First-principles data

4H-SiC (space group P63mc), B–F defect pair (B_C–F_i), 4H host, defect with charge +1 and Cs point-group symmetry / r²SCAN / B–F bond length at the defect 1.437 Å / net spin magnetic moment 1 μ_B